Simulation summary

Crystal  Space group  Functional  Remark  Heat of formation [eV atom⁻¹]
C$_{2}$N$_{2}$S$_{3}$  Pnma  HSE06+D3(BJ)  -  0.39
W2RuNi2Si4  P3m1  LDA  -  -0.14
Fe-Co-Sn compound FeCo$_{4}$Sn  C2/m  TM  doubtful: it includes the strain energy of another functional's geometry  0.02
In$_{6}$Te$_{2}$S  C2/m  r2SCAN  -  -0.30